{"formula": "low-density amorphous structure of InGaZnO4 at 4.75 grams per cubic centimetre", "case": "O atom (bonded to 2 In and 1 Zn at 1.93 to 2.06 Å), non-defective cell, melt-quench realization 4", "xc": "HSE06 on r2SCAN geometries", "remark": "such values missed their lab check; a learned potential made the glass", "¹⁷O NMR quadrupolar coupling parameter C_Q [MHz]": 5.91}